First-principles data

transition-state theory on HSE06-D3(BJ)//r2SCAN+rVV10 gives the reaction C-H* + RuO4 → C-(RuO4·H)* at a full inhibitor layer of butanoic acid (bound by nPrCOOH + OH* → C4H7O2* + H2O; 0.7 per nm²) on amorphous SiO₂ with a methylated surface, used as a model of SiOCH, having 2.8 Si-CH₃ and 1.4 OH per square nanometer (1.45 nm² cell, gas at 10 Pa) (remark: not checked against measurements; one patch of a glass that a learned potential made; the slab may have a lower form; with estimated vibrations) a log k (base 10, k in s⁻¹) for the surface reaction from the adsorbed state at 250 °C of 1.6.